Calculated properties

According to PBE, ZnSnO3 in R3c (-3.6% biaxial strain in the (0001) plane, other dimensions held) has a mean distance to the nearest neighbour of 1.984 Å, a shortest distance from O to its first shell of neighbours of 1.974 Å and a longest distance from O to its first shell of neighbours of 2.263 Å. At the PBEsol level, a 2D sheet of W$_{2}$MoSe$_{6}$ shows a mean distance to the nearest neighbour of 2.521 Å, a height between the outermost atoms of 3.343 Å, a lattice constant a of 5.668 Å and a mean distance from the Se site to its 3 nearest neighbours of 2.522 Å. According to PBEsol, a 2D sheet of Re$_{2}$S$_{3}$Se has a mean distance to the nearest neighbour of 2.399 Å, a height between the outermost atoms of 3.404 Å, a lattice constant a of 3.027 Å, a lattice constant b of 5.694 Å and a mean distance from the Re site to its 6 nearest neighbours of 2.430 Å. At the PBEsol level, NbTa$_{2}$Ge$_{6}$ in #21 (+3% biaxial strain in the (010) plane, other dimensions held) shows a mean distance to the nearest neighbour of 2.726 Å, a shortest distance from Ta to its first shell of neighbours of 2.736 Å and a longest distance from Ta to its first shell of neighbours of 2.934 Å. According to PBE+D3(BJ), Ta$_{2}$W$_{2}$S$_{3}$Se$_{5}$ in #156 (on the lattice of W2Ti2S3Se5) has a mean distance to the nearest neighbour of 2.499 Å and a mean distance from the Ta site to its 6 nearest neighbours of 2.517 Å. According to PBEsol, a 2D sheet of SnHfS$_{2}$Se$_{2}$ (+6% biaxial strain in its plane) has a mean distance to the nearest neighbour of 2.635 Å, a height between the outermost atoms of 3.061 Å, a shortest distance from S to its first shell of neighbours of 2.597 Å and a longest distance from S to its first shell of neighbours of 2.631 Å. At the PBE level, NbCu$_{2}$KSe$_{4}$ in #40 (-2.4% biaxial strain in the (001) plane, other dimensions held) shows a mean distance to the nearest neighbour of 2.557 Å, a shortest distance from Nb to its first shell of neighbours of 2.419 Å and a longest distance from Nb to its first shell of neighbours of 2.472 Å. At the r²SCAN level, PbBa$_{2}$GeO$_{6}$ in #123 (on the lattice of Ba2PbSnO6) shows a mean distance to the nearest neighbour of 2.202 Å and a mean distance from the Ge site to its 6 nearest neighbours of 2.001 Å. At the PBEsol level, a sheet of FeI2 (-2% uniaxial strain along a shortest lattice vector) shows a mean distance to the nearest neighbour of 2.752 Å, a height between the outermost atoms of 3.233 Å, a shortest distance from Fe to its first shell of neighbours of 2.752 Å, a longest distance from Fe to its first shell of neighbours of 2.773 Å and a transverse strain in the plane of 0.435 %. At the PBE level, yttrium manganite (YMnO$_{3}$) in #167 (on the lattice of LaMnO3) shows a mean distance to the nearest neighbour of 2.085 Å and a mean distance from the Y site to its 3 nearest neighbours of 2.250 Å. At the r²SCAN level, α-cobalt sulfate (+2.4% biaxial strain in the (100) plane, other dimensions held) shows a mean distance to the nearest neighbour of 1.564 Å, a shortest distance from S to its first shell of neighbours of 1.462 Å and a longest distance from S to its first shell of neighbours of 1.499 Å. At the PBE+D3(BJ) level, Ga$_{2}$TeSe in #160 shows a mean distance to the nearest neighbour of 2.518 Å, a lattice constant a of 3.941 Å, a lattice constant c of 24.33 Å and a mean distance from the Ga site to its 4 nearest neighbours of 2.552 Å. According to PBEsol, Al$_{3}$PAsSb in #8 (+4.5% biaxial strain in the (001) plane, other dimensions held) has a mean distance to the nearest neighbour of 2.501 Å, a shortest distance from As to its first shell of neighbours of 2.507 Å and a longest distance from As to its first shell of neighbours of 2.567 Å. At the PBEsol level, CdSbInS4 in I-4 (on the lattice of CdSbGaS4) shows a mean distance to the nearest neighbour of 2.495 Å and a mean distance from the In site to its 4 nearest neighbours of 2.461 Å. According to PBE, a 2D sheet of ZnCaCl$_{4}$ (+1.5% biaxial strain in its plane) has a mean distance to the nearest neighbour of 2.555 Å, a height between the outermost atoms of 2.772 Å, a shortest distance from Cl to its first shell of neighbours of 2.479 Å and a longest distance from Cl to its first shell of neighbours of 2.766 Å. At the PBE level, Zr$_{3}$HfCN$_{3}$ in #160 (+2.4% biaxial strain in the (0001) plane, other dimensions held) shows a mean distance to the nearest neighbour of 2.319 Å, a shortest distance from N to its first shell of neighbours of 2.298 Å and a longest distance from N to its first shell of neighbours of 2.412 Å. According to PBEsol, Ga12P6As3BiSb2 in P1 (on the lattice of In12P6As3BiSb2) has a mean distance to the nearest neighbour of 2.568 Å and a mean distance from the Ga site to its 4 nearest neighbours of 2.647 Å. According to PBEsol, Hf2GeSiO8 in Pm (on the lattice of Hf2SnSiO8) has a mean distance to the nearest neighbour of 1.935 Å and a mean distance from the Ge site to its 6 nearest neighbours of 1.974 Å. According to PBEsol, NbZrF$_{6}$ in #225 (+3% biaxial strain in the (001) plane, other dimensions held) has a mean distance to the nearest neighbour of 2.083 Å, a shortest distance from Zr to its first shell of neighbours of 2.056 Å and a longest distance from Zr to its first shell of neighbours of 2.109 Å. According to PBEsol, Hg$_{5}$SeTe$_{4}$ in #160 (on the lattice of Cd5SeTe4) has a mean distance to the nearest neighbour of 2.759 Å and a mean distance from the Hg site to its 4 nearest neighbours of 2.778 Å. At the r²SCAN level, molybdenum dioxide (MoO$_{2}$) in #136 (on the lattice of PbO2) shows a mean distance to the nearest neighbour of 2.171 Å and a mean distance from the Mo site to its 6 nearest neighbours of 2.177 Å. According to PBEsol, Co$_{3}$Pt$_{4}$Fe in #115 (+1.5% biaxial strain in the (001) plane, other dimensions held) has a mean distance to the nearest neighbour of 2.600 Å, a shortest distance from Co to its first shell of neighbours of 2.563 Å and a longest distance from Co to its first shell of neighbours of 2.730 Å. According to PBE, niobium carbide (NbC) in #186 (on the lattice of NbN) has a mean distance to the nearest neighbour of 2.055 Å and a mean distance from the C site to its 4 nearest neighbours of 2.063 Å. According to PBE, MoGe in P6/mmm (on the lattice of FeGe) has a mean distance to the nearest neighbour of 2.483 Å and a mean distance from the Mo site to its 10 nearest neighbours of 2.484 Å. According to PBEsol, NbSi in Cmmm (on the lattice of ZrSi) has a mean distance to the nearest neighbour of 2.735 Å and a mean distance from the Nb site to its 12 nearest neighbours of 2.932 Å. At the PBE level, FeCo$_{2}$CSn in #123 (+2.25% shear strain between [001] and [110]) shows a mean distance to the nearest neighbour of 2.085 Å, a shortest distance from Co to its first shell of neighbours of 1.922 Å and a longest distance from Co to its first shell of neighbours of 1.922 Å. According to PBE, HgBaO$_{2}$ in #166 (+2.4% uniaxial strain along [1-100], other dimensions held) has a mean distance to the nearest neighbour of 2.191 Å, a shortest distance from Hg to its first shell of neighbours of 2.002 Å and a longest distance from Hg to its first shell of neighbours of 2.002 Å. According to PBEsol, CuNa$_{2}$LiTe$_{2}$ in #187 (on the lattice of LiNa2CuSe2) has a mean distance to the nearest neighbour of 2.630 Å and a mean distance from the Te site to its 3 nearest neighbours of 2.396 Å. At the PBEsol level, NiScO$_{3}$ in #99 (on the lattice of ScFeO3) shows a mean distance to the nearest neighbour of 1.942 Å and a mean distance from the Ni site to its 5 nearest neighbours of 1.888 Å. According to PBEsol, barium stannate (BaSnO$_{3}$) in #221 (on the lattice of BaPbO3) has a mean distance to the nearest neighbour of 2.320 Å and a mean distance from the Sn site to its 6 nearest neighbours of 2.142 Å. According to PBE, Sn$_{4}$Cu in #68 (+2% biaxial strain in the (001) plane, other dimensions held) has a mean distance to the nearest neighbour of 2.820 Å, a shortest distance from Sn to its first shell of neighbours of 2.820 Å and a longest distance from Sn to its first shell of neighbours of 3.418 Å. According to PBEsol, ScMn2Sb2 in P-3m1 (+2.4% biaxial strain in the (0001) plane, other dimensions held) has a mean distance to the nearest neighbour of 2.689 Å, a shortest distance from Sc to its first shell of neighbours of 2.990 Å and a longest distance from Sc to its first shell of neighbours of 2.990 Å.